First-principles data

formula, system, functional, remark, energy of the transition state relative to the neutral passivated site alone and a hole at the valence edge of 4H-SiC [eV], energy of the final state relative to the neutral passivated site alone and a hole at the valence edge of 4H-SiC [eV]
dangling bond of Si3≡C• type near the Al2O3/4H-SiC(0001) interface, "0.9 Å into the 4H-SiC from interface 2, the C face, (000-1), of 4H-SiC against Al2O3, total charge +1, reaction: C-H → bare C + H in a nearby bond", HISS, one path at one site in one model; the bonds that change differ from those named; the same calculation in HSE06 missed its lab check, 2.86, -0.16